Calculated properties

Formula & Space group & Functional & Result \\
\hline
SrAg$_2$GeSe$_2$S$_2$ & C2 & DFT-r2SCAN & energy above the hull (EAH) 8 meV/atom; cohesion energy 3.63 eV/atom; mass density 5.13 g/cm3 \\
C$_8$H$_{12}$I$_2$N$_4$Se$_2$ & P-1 & r²SCAN+rVV10 & E$_{form}$ -0.08 eV/atom \\
SrCaY2 & P4mm & DFT-r2SCAN & small-sphere absorption in water over the 400–700 nm range 38 μm²/μm³; small-sphere absorption in water over the 700–1350 nm range 6.1 μm²/μm³ \\
Ba$_3$CeRe$_2$N$_8$ & P-3m1 & DFT-r2SCAN & K/μ 1.95; speed of longitudinal sound waves 4.60 km/s; shear-wave speed c$_s$ 2.54 km/s; average speed of sound 2.83 km/s; Debye characteristic temperature 321 K; minimum lattice thermal conductivity κ$_{min}$ 0.78 W/(m·K) \\
NdYb$_3$S$_6$ & P2$_1$/m & r²SCAN+rVV10 & resistivity × MFP, worst axis 240 ×10⁻¹⁶ Ω m² \\
Rh$_2$PdB$_2$ & Cc & DFT-r2SCAN & compression modulus 215 GPa \\
YScMg$_4$ & F-43m & DFT-r2SCAN & principal EFG component V$_{zz}$ at the Y site 0.00 ×10²¹ V/m²; principal EFG component V$_{zz}$ at the Sc site 0.00 ×10²¹ V/m²; principal EFG component V$_{zz}$ at the Mg site 0.44 ×10²¹ V/m²; Mg quadrupolar asymmetry parameter η$_Q$ 0.00; size of the Mg NMR quadrupolar coupling C$_Q$ 2.14 MHz; Mg NQR frequency ν$_{NQR}$ (highest line) 0.641 MHz \\
Ni4Ge3Si & P21/m & DFT-r2SCAN & unscreened free-carrier plasma energy ħω_p 5.12 eV; lowest unscreened intraband plasma energy over electric-field directions 4.53 eV; lowest-energy plasmon 19.40 eV; fraction of incident sunlight absorbed by an opaque specimen 44 %; luminous transmittance of a 10 nm thick film 21 %; hyperbolic spectral bandwidth Δ(ħω) 0.00 eV \\
Ca2Zn3Si & Fmmm & DFT-r2SCAN & imaginary dielectric function ε$_2$ (interband only) at 3 eV 7.6; imaginary dielectric function ε$_2$ (interband only) at 5 eV 5.6 \\
IrZnB & P21/m & DFT-r2SCAN & size of the B NMR quadrupolar coupling C$_Q$ 0.881 MHz; B NQR frequency ν$_{NQR}$ (highest line) 0.440 MHz \\
Y$_3$ScS$_4$ & Cmmm & DFT-r2SCAN & mean Bader charge on yttrium atoms 1.73 e; mean Bader charge on scandium atoms 1.61 e; mean Bader charge on sulfur atoms -1.70 e \\
Cu$_3$Ag & C2/c & DFT-r2SCAN & color coordinate L* 86; CIE 1976 a* coordinate 2; CIE b* 10; chroma (C*$_{ab}$) 10 \\